In3TeSeS [Cm, #8]
functional: r²SCAN+D4
computed band gap: 0.80 eV

HgPt3 [Pm-3m, #221], (111)-oriented surface, d_slab = 11.5 Å
functional: PBEsol
computed band gap: 0.00 eV